Within AM05, C16H2Br2F10N4 (P-1) (at 4 GPa) is found to have a hole mass (harmonic mean over directions) of 2.015 m_e.
Rb2LaInO4 (P2/m) (on the lattice of Rb2LaYO4) was studied in PBEsol, where its hole mass (harmonic mean over directions) equals 1.526 m_e, its shear modulus (Hill average) equals 33.33 GPa, its Young's modulus (Hill average) equals 85.74 GPa, its Poisson's ratio (Hill average) equals 0.286 and its longitudinal speed of sound in a polycrystal equals 4.444 km/s.